formula & symmetry & system & functional & remark & result \\
\hline
triclinic ordered In0.2Ga0.2Al0.6P & P1 & neutral missing gallium atom, 40 atoms/cell & r2SCAN & - & largest shift of a host atom 0.261 Å \\
Bi2Sb2Se3Te3 & - & sheet & HISS & - & ionization energy 5.91 eV \\
Pd2Au5Ag2 & - & slab cut parallel to the (001) plane, ≈8-Å-thick layer with the outermost Au substituted by Zn, indices in the ordered crystal's lattice basis & r2SCAN & - & work function 4.13 eV \\
orthorhombic ordered ScHf0.5Zr1.5Al3 & Imm2 & - & PBEsol & - & volume 18.7 Å³ per atom \\
tetragonal Ag8Sb(110) slab & I4/mmm & 12.3-Å-thick slab & r2SCAN & - & density of states within about 0.2 eV of the Fermi level 0.309 states/eV per atom \\
monoclinic Sn2BiSbSe5 & Cm & neutral tin on the antimony site, 36-atom cell, chemical potentials of the pure elements & BEEF-vdW & doubtful: it includes the strain energy of another functional's geometry & formation energy -0.43 eV \\
monoclinic ordered Hg0.2Zn0.8S0.6Te0.4(010) slab & Cm & 6.1-Å-thick slab & optPBE-vdW & doubtful: it includes the strain energy of another functional's geometry & surface energy 0.39 J/m² \\
LaIr4B4 & P42/n & neutral Ir vacancy, 36-atom cell & HISS & - & density of states within about 0.4 eV of the Fermi level 0.228 states/eV per atom \\
orthorhombic Y2Ir4NiGa3 & C222 & substitutional aluminum on the gallium site (4-fold site), 1/9 substitution & PET-MAD-S 1.6 (machine-learned potential) & - & substitution energy -0.45 eV \\
SrCaS4 & P4/nbm & - & PBEsol & - & elastic constant C44 32.21 GPa; Poisson's ratio (Hill average) 0.250; longitudinal speed of sound in a polycrystal 5.639 km/s; transverse speed of sound in a polycrystal 3.256 km/s; elastic Debye temperature 386.3 K \\
tetragonal CuIn2AsTe2(100) slab & I-4m2 & 4.4-Å-thick slab & r2SCAN & - & surface energy 0.37 J/m² \\
Ba2ZrGeO6 & Fm-3m & neutral Ge vacancy, 40-atom cell, from the pure elements & PBEsol & - & formation energy 11.42 eV \\
A15 V3Al & - & - & SOGGA & - & density of states within about 0.4 eV of the Fermi level 1.507 states/eV per atom \\
Mo2S2SeTe & C2/m & sheet, 1 layer & r2SCAN+D3(BJ) & - & formation energy -0.70 eV per atom \\
tetragonal Hf2MoRu & P4/mmm & substitutional gold on the ruthenium site, 1/8 substitution & PET-OMat-S (machine-learned potential) & - & substitution energy 0.34 eV \\
SrMgPtGa2 & Imm2 & (100) surface, 4.4 Å film & HSE06 & - & work function 2.79 eV \\